crystal & space group & system & theory & remark & result \\
\hline
CdBeGe2P4 & #82 & C on the P site (C_P), in the growth that favours it most & r²SCAN with HSE06 band edges & - & formation energy with Fermi level in mid gap 2.04 eV \\
lanthanum zirconium oxide (La4Zr3O12) & #1 & F on the O site (F_O), site 1a at 0.66 0.49 0.18 & r²SCAN with HSE06 band edges & - & zero phonon line (hole capture at charge 0) 4.53 eV; relaxation energy (hole capture at charge 0) 0.97 eV; mean phonon energy (hole capture at charge 0) 46 meV; lower bound on the Huang Rhys factor (hole capture at charge 0) 21.0; classical barrier to nonradiative capture (hole capture at charge 0) 3.28 eV; emission peak if radiative (hole capture at charge 0) 3.56 eV \\
monoclinic zirconia & #14 & F on the O site next to a F interstitial (F_O–F_i) & HSE06 hybrid DFT & F_O–F_i can rearrange into a lower defect & transition level above valence band (+1/0) 0.69 eV; transition level below conduction band (+1/0) 4.51 eV; transition level above valence band (0/-1) 5.13 eV; transition level below conduction band (0/-1) 0.08 eV \\
α-quartz silica & - & O-vacancy-assisted migration of O-site S, neutral charge state & RPA+ on HSE06's orbitals & At the highest saddle the closed shell isn't the lowest electronic state; this method missed its lab check & migration barrier (along [0 0 1]) 5.13 eV \\
cuprite (cuprous oxide) & - & Mg on the Cu site next to an O monovacancy (Mg_Cu–V_O) & HSE06 hybrid DFT & Mg_Cu–v_O(0) has rearranged away from the named sites & net spin moment (charge 0) 1 μB \\
ordered Mg0.125Cd0.875Te & #216 & Cd monovacancy (V_Cd), site 4b at 0.5 0.5 0.5 & HSE06 hybrid DFT & further charges may be stable & transition level above valence band (+2/0) 0.40 eV; transition level below conduction band (+2/0) 1.35 eV; transition level above valence band (0/-2) 0.59 eV; transition level below conduction band (0/-2) 1.17 eV \\
hafnium oxide & #29 & F on the O site next to a native O interstitial (F_O–O_i) & PBE0 & F_O–O_i(-1) has rearranged away from the named sites; the host may rearrange around F_O–O_i(-3) & transition level above valence band (-1/-3) 5.89 eV \\
SbAs3Te6 & P21/m & - & r²SCAN+rVV10 & - & energy above hull 31 meV/atom; cohesive energy 2.71 eV/atom; density 5.90 g/cm³; formation energy with spin-orbit coupling -0.002 eV/atom \\
(001)-oriented y-yttrium disilicate surface & - & half a layer of Y termination above O and 2 O, from the bulk band edges & HSE06 hybrid DFT & - & ionization energy 6.1 eV \\
α-alumina & #167 & N on the O site next to an Al monovacancy (N_O–V_Al) & HSE06 hybrid DFT & N_O–v_Al(-4) may not be converged; N_O–v_Al can rearrange into a lower defect & net spin moment (charge -4) 0 μB \\
(111)-oriented rock-salt lanthanum monotelluride surface & - & half a layer of La termination above Te & r²SCAN+rVV10 & - & work function 2.5 eV \\
AgZnVO4 & I-4 & Sr on Ag's site & r²SCAN with HSE06 band edges & further charges may be stable & zero phonon line (hole capture at charge 0) 2.92 eV; relaxation energy (hole capture at charge 0) 0.65 eV; mean phonon energy (hole capture at charge 0) 77 meV; lower bound on the Huang Rhys factor (hole capture at charge 0) 8.4; classical barrier to nonradiative capture (hole capture at charge 0) 1.99 eV; emission peak if radiative (hole capture at charge 0) 2.27 eV \\
Y0.2Sc1.8Si2O7 & #12 & randomly substituted solid solution & HSE06 hybrid DFT & The cell didn't keep the structure that is given, since the atoms of one kind of site moved 0.09 Å together, so its values are those of a distorted form & computed band gap 6.4 eV \\
(100)-oriented infinite-layer CuSrO2 surface & - & half a layer of CuO termination above SrO & r2SCAN meta-GGA & - & moment within spheres of topmost atoms (Cu) 0.31 μB \\
Sr3Ga2P4 & C2/c & interstitial Ga & HSE06 hybrid DFT & further charges may be stable & transition level above valence band (+3/+1) 0.58 eV; transition level below conduction band (+3/+1) 1.19 eV \\
silver orthoborate & #167 & small electron polaron & r2SCAN meta-GGA & no self-trapped carrier was found & trapping energy 0.00 eV \\